Calculated properties

[DFT-PBE] anatase HfO2 (I41/amd), (001) surface, 13.2 Å film: surface energy = 1.22 J/m2
[SevenNet-l3i5 (machine-learned potential)] ScIn2GaO6 (R3): formation energy = -2.09 eV/atom
[RPBE+D3] wurtzite zinc telluride (P6_3mc), (10-10) face, 7.5 Å thick film: electron affinity = 3.34 eV [measured: ZnTe (zincblende, F-43m): electron affinity 3.53 eV]
[HSE06@PBE] gallium telluride, isolated sheet: calculated band gap = 2.05 eV
[DFT (r2SCAN)] antiperovskite Ca3PbO, N substitutional on O (NO), 1 of 7 replaced: lattice constant a = 4.854 Å, mean distance from the doped site to its 6 nearest neighbours = 2.389 Å, change in volume per atom = 0.472 %
[PBE+D3(BJ)] SnMoS4 (Cm), isolated sheet, 1 monolayer: formation energy = -0.35 eV/atom
[DFT-PBEsol] Ge7Si5 (P3m1), neutral Ge monovacancy (VGe) (site 4 of 7), supercell size: 48 atoms (remark: doubtful): net spin moment of the cell = 0.222 μB, largest spin moment on one atom = 0.047 μB
[DFT (LDA)] B2 nickel monoaluminide (Pm-3m) (remark: doubtful: it includes the strain energy of another functional's geometry): formation energy = -0.69 eV/atom [measured: formation enthalpy -118 kJ/mol]